Simulation summary

According to r²SCAN0, Mg2Mn3O8 [P6_3mc, #186] (remark: doubtful: the k-points may have missed a band edge, or a crossing of bands) has a calculated electronic band gap of 4.5 eV.